First-principles data

1. monoclinic Y3In3Sb2O14 (C2/m), wavelength: 248, thickness: 2000, diameter: 50, bias: 3, gap: HSE06, bands: semilocal: HSE06, with r²SCAN's spin-orbit correction calculated band gap in the photodiode 3.73 eV
2. monoclinic SrLaGaSnO6 (P21), wavelength: 248, thickness: 2000, diameter: 50, bias: 3, gap: HSE06, bands: semilocal, shift: 0.2: HSE06, with r²SCAN's spin-orbit correction and a shift set by hand (remark: with an input set by hand) calculated band gap in the photodiode 4.59 eV